DFT results

With RPBE-D3//r2SCAN+rVV10, we obtain for atomic H adsorbed on fluorinated wurtzite ZnO(10-10), with 11.9 F per nm² (coverage 0.75 per nm²) (remark: not checked against measurements; a self-trapped state could be lower; the gap nearly closes, so it's sensitive to the cell and method; the surface is metastable, as it has a lower form; a bond of the surface opens) an adsorption energy (negative if bound) of -2.74 eV and an adsorption energy (against half a free H2 molecule) of -0.46 eV. Calculations on HBr adsorbed on α-quartz SiO2(0001) with 9.7 geminal silanols per nm² (coverage 0.70 per nm², intact) with r2SCAN+rVV10 (remark: this method missed its lab check) yield an adsorption energy (negative if bound) of -0.28 eV. With rev-vdW-DF2, we obtain for NEt3 adsorbed on bare TiN(100) (coverage 0.86 per nm², intact) (remark: the same calculation in r2SCAN+rVV10 missed its lab check) an adsorption energy (negative if bound) of -0.94 eV. Calculations on CH₃CCH on the mixed aluminum/rhodium-terminated RhAl (110) surface with RPBE//rev-vdW-DF2 (remark: the same calculation in rev-vdW-DF2 missed its lab check) yield an adsorption energy (negative if bound) of -1.45 eV and a formation energy (against CH4(g) and H2(g)) of 3.52 eV. With RPA+rSE@PBEsol//r2SCAN+rVV10, we obtain for AlMe3 adsorbed on bare α-Al2O3(0001) (coverage 0.73 per nm², intact) (remark: not checked against measurements; counts from the monomer, though the vapour can be largely dimers; at best metastable, as a reacted form is lower in r2SCAN+rVV10) an adsorption energy (negative if bound) of -3.60 eV. Calculations on acetylacetone (enol) adsorbed on Si(110), with one H on each top Si atom (coverage 0.80 per nm², intact) with ωB97M-V//r2SCAN+rVV10 (remark: not checked against measurements; at best metastable, as a reacted form is lower in r2SCAN+rVV10) yield an adsorption energy (negative if bound) of -0.48 eV. Calculations on SiH2Br2 adsorbed on Si/Ti-terminated C54-TiSi2(131) (axes a < b < c) with optB88-vdW//rev-vdW-DF2 (remark: the same calculation in rev-vdW-DF2 missed its lab check; an adsorbate has partly split; some starts fell apart, so it may be short-lived) yield an adsorption energy (negative if bound) of -2.01 eV and a formation energy (against HBr(g), SiH4(g) and H2(g)) of -3.58 eV. With rev-vdW-DF2, we obtain for W(110) with adsorbed SiBr₃CH₃ (remark: this method missed its lab check) an adsorption energy (negative if bound) of -0.94 eV and a formation energy (against CH4(g), SiH4(g), HBr(g) and H2(g)) of -3.19 eV.